Calculated properties

| formula | system | method | remark | core-level Cu 2p3/2 binding energy (from the Fermi level, calibrated to one measured line) [eV] | core-level Cu 2p3/2 binding-energy shift (relative to the substrate's own line) [eV] | initial-state part of the Cu 2p3/2 shift (relative to the substrate's own line) [eV] | final-state (screening) part of the Cu 2p3/2 shift (relative to the substrate's own line) [eV] |
|---|---|---|---|---|---|---|---|
| clean (111) surface of copper | surface Cu atom (bonded to 9 Cu, and to Bi of the adsorbate; level with the adsorbate-free surface's top heavy atom; one of 3 alike) beside reacted BiCl3 (split into Bi (on Cu) and 3 × Cl (on Cu)), surface coverage 1.14 nm⁻² | r2SCAN ΔSCF on r2SCAN+rVV10 geometries | its lab check passed, but had no case like this; other products may be lower | 932.84 | 0.04 | 0.06 | -0.02 |